{"formula": "CdSnAs2 (cadmium tin arsenide)", "sg": "No. 8", "case": "constrained to the HgSnAs2 lattice", "xc": "PBEsol+D3", "density of states within about 0.2 eV of the Fermi energy [states/eV per atom]": 0.192, "average band velocity magnitude at EF [10⁵ m/s]": 3.627}
{"formula": "Ga2SiO", "sg": "No. 122", "xc": "BEEF-vdW", "density of states within about 0.2 eV of the Fermi energy [states/eV per atom]": 0.098}
{"formula": "V3MoC4", "sg": "No. 123", "xc": "r²SCAN+rVV10", "density of states within about 0.2 eV of the Fermi energy [states/eV per atom]": 0.532}
{"formula": "YCu2Sb", "sg": "P63/mmc", "xc": "HSE06", "density of states within about 0.2 eV of the Fermi energy [states/eV per atom]": 0.067}